{"formula": "CsCd4P3", "sg": "P4/mmm, tetragonal", "xc": "r2SCAN+rVV10", "calculated band gap [eV]": 0.79}
{"formula": "CaTiCl6", "sg": "P312, trigonal", "xc": "HSE06", "calculated band gap [eV]": 3.48}
{"formula": "Li3OI", "sg": "P63/mmc", "xc": "r2SCAN+rVV10", "calculated band gap [eV]": 2.67}
{"formula": "Zn2ThSi4O12", "sg": "P4/nbm", "xc": "r²SCAN", "calculated band gap [eV]": 4.31}
{"formula": "beta-WB", "sg": "Cmcm", "xc": "r²SCAN", "calculated band gap [eV]": 0.00, "expt.": "band gap 0 eV (β, orthorhombic Bf CrB-type, metallic, no gap)"}
{"formula": "rock-salt ZnO", "sg": "Fm-3m", "xc": "HSE06", "calculated band gap [eV]": 2.73, "expt.": "ZnO (hexagonal): band gap 3.3 eV (298 K, direct, approximate)"}
{"formula": "CaPbCl4", "sg": "C2/m, monoclinic", "xc": "HSE06", "calculated band gap [eV]": 4.66}
{"formula": "MgNiAs", "sg": "Pnma", "xc": "r²SCAN", "calculated band gap [eV]": 0.00}